Calculated properties

Compound, Method, W-N bond length in the transition state (breaking bond) [Å], TS imaginary mode frequency with a frozen slab (absolute value) [cm-1], "q_ads(TS), net Bader charge [e]", Change in forward activation energy on including zero-point energy [eV]
the reaction W(CH3NCH2)(N(CH3)2)* → W(N(CH3)2)* + CH3NCH2* on W(110), rev-vdW-DF2, 3.02, 175, -1.10, -0.02